DFT results

Q: What does a collision-limit estimate on PBE0-D3(BJ) give for the gas-phase reaction Ti(NHtBu)(NMe2)3 → Ti(NMe2)3 + NHtBu (remark: not checked against measurements)?
A: The upper bound on log10(k∞/s⁻¹) at 200 °C is -17.8, the upper bound on log10(k∞/s⁻¹) at 300 °C is -11.1 and the upper bound on log10(k∞/s⁻¹) at 400 °C is -6.5.

Task: estimate the a collision-limit estimate on r2SCAN-D4//PBE0-D3(BJ) result for the gas-phase reaction Ir(Me-amd)(chd) → Ir(Me-amd) + chd (Me-amd: N,N'-dimethylacetamidinato, chd: 1,3-cyclohexadiene) (remark: not checked against measurements).
Answer: upper bound on log10(k∞/s⁻¹) at 200 °C -25.5, upper bound on log10(k∞/s⁻¹) at 300 °C -17.4 and upper bound on log10(k∞/s⁻¹) at 400 °C -11.7

Q: What does a collision-limit estimate on CCSD(T)//PBE0-D3(BJ) give for the gas-phase reaction GaMe(OMe)2 → GaMe(OMe) + OMe (remark: not checked against measurements)?
A: The upper bound on log10(k∞/s⁻¹) at 200 °C is -24.0, the upper bound on log10(k∞/s⁻¹) at 300 °C is -16.5 and the upper bound on log10(k∞/s⁻¹) at 400 °C is -11.2.

Task: estimate the a collision-limit estimate on ωB97M-V//PBE0-D3(BJ) result for the gas-phase reaction ScPh3 → ScPh2 + Ph (remark: not checked against measurements).
Answer: upper bound on log10(k∞/s⁻¹) at 200 °C -18.4, upper bound on log10(k∞/s⁻¹) at 300 °C -11.7 and upper bound on log10(k∞/s⁻¹) at 400 °C -7.0

Task: estimate the a collision-limit estimate on ωB97M-V//PBE0-D3(BJ) result for the gas-phase reaction HfMeCl3 → HfMeCl2 + Cl (remark: not checked against measurements).
Answer: upper bound on log10(k∞/s⁻¹) at 200 °C -39.9, upper bound on log10(k∞/s⁻¹) at 300 °C -29.9 and upper bound on log10(k∞/s⁻¹) at 400 °C -22.9